Calculations on Hf7CN6 (space group R-3m) (-2% biaxial strain in the (0001) plane) with DFT (PBEsol) yield a density of states N(E) averaged over approximately EF ± 0.4 eV of 0.266 states/eV per atom, an energy relative to the unstrained structure of 14.67 meV/atom and a direction-averaged in-plane stress σip (positive for tension) of -10.57 GPa. Calculations on GeSi3C3Sn (space group P3m1) with DFT (LDA) yield a density of states N(E) averaged over approximately EF ± 0.4 eV of 0.143 states/eV per atom. With DFT (PBE), we obtain for Ta3VO8 (space group P2/m) (+2% biaxial strain in the (001) plane, other dimensions held) a density of states N(E) averaged over approximately EF ± 0.4 eV of 0.451 states/eV per atom, a spin polarisation of the electronic states near the Fermi level of 32.77 %, a maximum atom-resolved spin moment of 2.149 μB and a direction-averaged in-plane stress σip (positive for tension) of 7.634 GPa. Calculations on magnetite (Fe3O4) (space group Fd-3m) (at 4 GPa) with DFT (r2SCAN) yield a density of states N(E) averaged over approximately EF ± 0.4 eV of 0.407 states/eV per atom, a spin polarisation of the electronic states near the Fermi level of -83.16 % and a maximum atom-resolved spin moment of 3.758 μB. In the lab, Fe3O4 (Fd-3m) at ambient pressure shows an ordered moment of 3.82 μB (single crystal, for Fe, 298 K, A (tetrahedral) site, 1.2% Ti, room temperature uncertain). Calculations on NbW2MoS8 (space group P3m1) (-1% biaxial strain in the (0001) plane) with GFN1-xTB (tight binding) yield a density of states N(E) averaged over approximately EF ± 0.4 eV of 0.258 states/eV per atom, an energy relative to the unstrained structure of 2.076 meV/atom and a direction-averaged in-plane stress σip (positive for tension) of -2.099 GPa. Calculations on SnSTe (space group P3m1) with rVV10 yield a density of states N(E) averaged over approximately EF ± 0.4 eV of 0.486 states/eV per atom. Calculations on Hf6TaC7 (space group R-3m) with DFT (PBEsol) yield a density of states N(E) averaged over approximately EF ± 0.4 eV of 0.191 states/eV per atom. Calculations on WVSe2Te2 (space group P3m1) (on the lattice of WMoSe2Te2) with DFT (PBE) yield a density of states N(E) averaged over approximately EF ± 0.4 eV of 0.306 states/eV per atom, a spin polarisation of the electronic states near the Fermi level of -24.65 % and a maximum atom-resolved spin moment of 1.214 μB. With DFT (LDA), we obtain for W3MoS2Te6 (space group Pm) a density of states N(E) averaged over approximately EF ± 0.4 eV of 0.320 states/eV per atom. Calculations on ordered NiGe0.125Si0.875 (space group Pm) with DFT (PBEsol) yield a density of states N(E) averaged over approximately EF ± 0.4 eV of 0.290 states/eV per atom. Calculations on W3MoGeSi7 (space group Pm) (-1% biaxial strain in the (010) plane) with vdW-DF-cx yield a density of states N(E) averaged over approximately EF ± 0.4 eV of 0.127 states/eV per atom. With DFT (r2SCAN), we obtain for Hf3Zr3AlPb (space group R-3) a density of states N(E) averaged over approximately EF ± 0.4 eV of 1.068 states/eV per atom.